ordered Zn0.5Cd0.5At2 (P2221), [010]–[001] shear strain: +5.4%
functional: DFT (LDA)
remark: doubtful: it relaxed to a cell whose proportions differ from the given one's by over 8%
calculated bandgap energy: 1.3 eV

Ti2Ru2C3 (C2/m)
functional: HISS
calculated bandgap energy: 0.0 eV

ordered Cs0.2K0.8Cl (Immm)
functional: DFT-PBEsol
calculated bandgap energy: 4.8 eV

Ca1 Pt2 Ti2 (I4/mmm), at the lattice parameters of CaZr2Pt2
functional: DFT-HSE06
calculated bandgap energy: 0.0 eV

Au2 K1 P2 (I4/mmm)
functional: DFT-HSE06
calculated bandgap energy: 0.0 eV

Al2 C4 Ta1 Ti5 (P3m1)
functional: HSE12s
calculated bandgap energy: 0.0 eV

K3Ag3P2 (R-3m)
functional: PBEsol+SOC
calculated bandgap energy: 1.1 eV

KRuSe2 (R3m)
functional: mBEEF
calculated bandgap energy: 0.0 eV